Compound	System	Theory	Result
gaseous GeHMeCl	name: chlorohydrido(methyl)germanium	ωB97M-V//ωB97X-D3(BJ)	germanium 4p content of the orbital containing the added electron in the relaxed negative ion 50 %; germanium 4s content of the orbital containing the added electron in the relaxed negative ion 20 %; chlorine 3p content of the orbital containing the added electron in the relaxed negative ion 10 %; hydrogen 1s content of the orbital containing the added electron in the relaxed negative ion 9 %; carbon 2p content of the orbital containing the added electron in the relaxed negative ion 8 %; √⟨r²⟩ of the excess-electron orbital at the anion's equilibrium structure 1.9 angstrom
gaseous GeMe2(NMe2)	name: (dimethylamido)dimethylgermanium	ωB97M-V//ωB97X-D3(BJ)	germanium 4p content of the orbital containing the added electron in the relaxed negative ion 55 %; germanium 4s content of the orbital containing the added electron in the relaxed negative ion 20 %; carbon 2p content of the orbital containing the added electron in the relaxed negative ion 12 %; hydrogen 1s content of the orbital containing the added electron in the relaxed negative ion 6 %; √⟨r²⟩ of the excess-electron orbital at the anion's equilibrium structure 1.9 angstrom